Q: What does rev-vdW-DF2 give for adsorbed C6H6 on the (321) surface of molybdenum (1.67 nm² cell) (remark: not checked against measurements)?
A: The mean adsorption energy per adsorbate (negative if bound) (0.6 per nm²) is -2.49 eV, the mean adsorption energy per adsorbate (negative if bound) (1.2 per nm²) is -2.47 eV, the mean adsorption energy per adsorbate (negative if bound) (1.8 per nm²) is -2.46 eV and the mean adsorption energy per adsorbate (negative if bound) (2.4 per nm²) is -2.30 eV.

Task: estimate the RPBE//rev-vdW-DF2 result for an adlayer of cymene on Ru(10-15) (1.69 nm² cell, cymene: p-cymene) (remark: not checked against measurements).
Answer: mean adsorption energy per adsorbate (negative if bound) (0.6 per nm²) -0.71 eV, mean adsorption energy per adsorbate (negative if bound) (1.2 per nm²) -0.44 eV, mean adsorption energy per adsorbate (negative if bound) (1.8 per nm²) 0.03 eV and mean adsorption energy per adsorbate (negative if bound) (2.4 per nm²) 0.77 eV